Compound & Symmetry & Method & Result & measured \\
\hline
monoclinic Na₃LaBr₆ & C2 & HSE06 hybrid DFT & calculated electronic band gap 5.48 eV & - \\
Ca3Ni4O8 & R-3m & r2SCAN+U & E_form -1.93 eV atom⁻¹ & - \\
monoclinic FeHfTa₂O₈ & P2 & GGA-PBE & E_form -2.67 eV atom⁻¹ & - \\
K2Mo3O10 & C2/c & DD-r2SCANH with spin-orbit coupling & DD-r2SCANH minimum direct gap minus fundamental gap 0.00 eV & - \\
orthorhombic MnFeGaO₄ & Imma & r2SCAN+U & density ρ 5.37 g/cm^3; E_compound − E_competing phases 47 meV/atom & - \\
hexagonal KAuTe & P6₃/mmc & PBE+D3 & magnetization M 0.00 μ_B/atom & - \\
monoclinic Mn₇Al₂O₁₀ & C2 & r2SCAN+U & magnetization M 0.00 μ_B/atom & - \\
Ra2SnO4 & I4/mmm & r2SCANh & calculated E_g (direct) 4.24 eV; density ρ 8.71 g/cm^3; E_compound − E_competing phases -39 meV/atom & - \\
Cs3TaSnSb4 & P21 & r2SCAN meta-GGA & shear modulus 5 GPa; elastic modulus 13 GPa & - \\
monoclinic CsNO₂ & P2₁ & r2SCAN+rVV10 & E_form -1.05 eV atom⁻¹ & CsNO2 (Pm-3m): formation enthalpy = -85 kcal/mol (298 K) \\
LiNi2SbO6 & R3 & r2SCAN+U & highest magnetic moment on any atom 1.69 μB; magnetisation μ_0M 0.00 T; min(E_non-FM) − E_FM -2 meV per magnetic atom & - \\
tetragonal NaTiAs & P4/nmm & r2SCAN meta-GGA & highest magnetic moment on any atom 1.11 μB; magnetisation μ_0M 0.00 T; modulus of the electron spin polarization P(E_F) 0.0 %; min(E_non-FM) − E_FM -9 meV per magnetic atom & - \\
orthorhombic ZnNiPt₂O₆ & Cmmm & r2SCAN meta-GGA & density ρ 9.57 g/cm^3; E_compound − E_competing phases -4 meV/atom; cohesive energy (E_coh) 4.42 eV atom⁻¹ & - \\
cubic Tl₂Pb₆Te₇ & Fm3̄m & r2SCAN+rVV10 & magnetization M 0.00 μ_B/atom & - \\
hexagonal LaIr₂B₃ & P6/mmm & r2SCAN meta-GGA & magnetization M 0.00 μ_B/atom & - \\
orthorhombic Tl₂Au₄S₃ & Pmmn & HSE06 hybrid DFT & calculated E_g (direct) 1.76 eV; density ρ 9.28 g/cm^3; E_compound − E_competing phases -14 meV/atom & - \\
tetragonal TlBi₂O₄Br & P4/nbm & r2SCAN+rVV10 & magnetization M 0.00 μ_B/atom & - \\
hexagonal KTaSe₃ & P6₃mc & r2SCAN meta-GGA & density ρ 5.28 g/cm^3; E_compound − E_competing phases -47 meV/atom; total density of states (TDOS) at E_F 0.077 per eV per atom & - \\
Ca3GdMg4 & Im-3m & GGA-PBE & highest magnetic moment on any atom 7.39 μB; magnetisation μ_0M 0.39 T; modulus of the electron spin polarization P(E_F) 52 %; min(E_non-FM) − E_FM 88 meV per magnetic atom & - \\
hexagonal LiPtPb & P6₃/mmc & r2SCAN meta-GGA & density ρ 11.98 g/cm^3; E_compound − E_competing phases 1 meV/atom; cohesive energy (E_coh) 3.81 eV atom⁻¹; total density of states (TDOS) at E_F 0.33 per eV per atom & - \\
rhombohedral RbPrSe₂ & R3̄m & GGA-PBE & density ρ 4.71 g/cm^3; E_compound − E_competing phases -145 meV/atom & - \\
monoclinic LiAs₅O₁₂ & P2₁/m & HSE06 hybrid DFT & V/N 11.1 Å³ per atom & - \\
Cs2CuBeF6 & P21/m & r2SCAN meta-GGA & V/N 20.1 Å³ per atom & - \\
Ba3SrTa2O9 & P-3m1 & r2SCAN meta-GGA & magnetization M 0.00 μ_B/atom & - \\